Compound & System & Functional & Remark & BDE at 0 K [eV] \\
\hline
gas-phase dissociation ZnH(OiPr) → ZnH + OiPr & - & PBE0-D3(BJ)//ωB97X-D3(BJ) & not checked against measurements & 3.59 \\
gas-phase dissociation B(CH2SiMe3)Cl2 → BCl2 + CH2SiMe3 & - & B2GP-PLYP-D3(BJ)//ωB97X-D3(BJ) & not checked against measurements & 4.60 \\
gas-phase dissociation Sc(vinyl)Cl2 → Sc(vinyl)Cl + Cl & - & CCSD(T)//ωB97X-D3(BJ) & not checked against measurements & 5.37 \\
gas-phase dissociation Sb(NMe2) → Sb + NMe2 & - & r²SCAN-D4//ωB97X-D3(BJ) & not checked against measurements; a ground state's spin is unsure & 1.78 \\
gas-phase dissociation GeHEt → GeEt + H & - & ωB97M-V//ωB97X-D3(BJ) & not checked against measurements & 2.90 \\
unimolecular decomposition of C$_2$H$_3$(g) to CH$_2$C(g) and H(g) & parent molecule: vinyl radical & PBE0-D3(BJ)//ωB97X-D3(BJ) & not checked against measurements & 3.54 \\
gas-phase dissociation Ru(acac)(CO) → Ru(acac) + CO & acac: acetylacetonato & r²SCAN-D4//ωB97X-D3(BJ) & not checked against measurements; a ground state's spin is unsure & 2.90 \\
the gas-phase dissociation MoCpCl(CO)3 → MoCp(CO)3 + Cl & - & ωB97M-V//ωB97X-D3(BJ) & not checked against measurements & 3.18 \\
unimolecular decomposition of GaF$_2$Cl(g) to GaFCl(g) and F(g) & - & ωB97M-V//ωB97X-D3(BJ) & not checked against measurements & 5.11 \\
gas-phase dissociation AuMe(NH3) → AuMe + NH3 & - & PBE0-D3(BJ)//ωB97X-D3(BJ) & not checked against measurements & 1.26 \\
gas-phase As(SiH$_3$)$_2$ fragmentation yielding As(SiH$_3$) and SiH$_3$ & - & r²SCAN-D4//ωB97X-D3(BJ) & not checked against measurements & 2.59 \\
unimolecular decomposition of MoF$_3$Cl$_3$(g) to MoF$_3$Cl$_2$(g) and Cl(g) & - & r²SCAN-D4//ωB97X-D3(BJ) & not checked against measurements & 2.08 \\
the gas-phase dissociation HfCp(NH2) → Hf(NH2) + Cp & - & CCSD(T)//ωB97X-D3(BJ) & not checked against measurements & 4.30 \\
the gas-phase dissociation Rh(acac)(C4H6) → Rh(C4H6) + acac & acac: acetylacetonato, ligand: butadiene & PBE0-D3(BJ)//ωB97X-D3(BJ) & not checked against measurements & 4.29 \\
gas-phase dissociation Hf(OiPr) → Hf + OiPr & - & B2GP-PLYP-D3(BJ)//ωB97X-D3(BJ) & not checked against measurements; an atom's spin-orbit lowering may be too small & 5.43 \\
unimolecular decomposition of SiHBr(g) to SiBr(g) and H(g) & - & ωB97M-V//ωB97X-D3(BJ) & not checked against measurements & 3.12 \\
gas-phase (CH$_2$SiH$_3$)$_2$ fragmentation yielding SiH$_3$CH$_2$CH$_2$ and SiH$_3$ & parent molecule: 1,4-disilabutane & CCSD(T)//ωB97X-D3(BJ) & not checked against measurements & 3.50 \\
Hf–S bond in gas-phase HfS & - & PBE0-D3(BJ)//ωB97X-D3(BJ) & not checked against measurements; includes a large, rough spin-orbit shift; an atom's spin-orbit lowering may be too small & 5.94 \\
the gas-phase dissociation YCl3(NHMe2) → YCl3 + HNMe2 & - & B2GP-PLYP-D3(BJ)//ωB97X-D3(BJ) & not checked against measurements & 1.79 \\
unimolecular decomposition of SiH(SiH$_3$)$_2$(g) to Si(SiH$_3$)$_2$(g) and H(g) & - & PBE0-D3(BJ)//ωB97X-D3(BJ) & not checked against measurements & 3.13 \\
bond scission in a free Ag(PF$_3$) molecule yielding Ag and PF$_3$ & - & r²SCAN-D4//ωB97X-D3(BJ) & not checked against measurements & 0.25 \\
gas-phase dissociation SnMe2Et → SnMe2 + C2H5 & - & r²SCAN-D4//ωB97X-D3(BJ) & not checked against measurements & 1.40 \\
the gas-phase dissociation Si(SiH3)F2 → SiF2 + SiH3 & - & CCSD(T)//ωB97X-D3(BJ) & not checked against measurements & 1.15 \\
gas-phase dissociation SnCl4(NMe3) → SnCl4 + NMe3 & - & PBE0-D3(BJ)//ωB97X-D3(BJ) & not checked against measurements & 0.78 \\
unimolecular decomposition of PbOF$_2$(g) to PbF$_2$(g) and O(g) & - & B2GP-PLYP-D3(BJ)//ωB97X-D3(BJ) & not checked against measurements & 0.40 \\
gas-phase GeCl$_2$(OH)$_2$ fragmentation yielding GeCl$_2$(OH) and OH & - & r²SCAN-D4//ωB97X-D3(BJ) & not checked against measurements & 4.05 \\
gas-phase dissociation TaCl3(NMe2) → TaCl3 + NMe2 & - & PBE0-D3(BJ)//ωB97X-D3(BJ) & not checked against measurements; a ground state's spin is unsure & 3.79 \\
unimolecular decomposition of MoO(NH$_2$)(g) to Mo(NH$_2$)(g) and O(g) & - & ωB97M-V//ωB97X-D3(BJ) & not checked against measurements; a structure keeps a stray imaginary mode & 6.42 \\
the gas-phase dissociation AlMe3(C2H4) → AlMe3 + C2H4 & - & CCSD(T)//ωB97X-D3(BJ) & not checked against measurements & 0.28 \\
gas-phase dissociation Si(SiMe3)Cl3 → SiCl3 + SiMe3 & - & B2GP-PLYP-D3(BJ)//ωB97X-D3(BJ) & not checked against measurements & 3.57 \\
gas-phase dissociation InMe(NHMe) → InMe + NHMe & - & r²SCAN-D4//ωB97X-D3(BJ) & not checked against measurements & 1.32 \\
the gas-phase dissociation SnMe3(OMe) → SnMe3 + OCH3 & - & ωB97M-V//ωB97X-D3(BJ) & not checked against measurements & 3.47 \\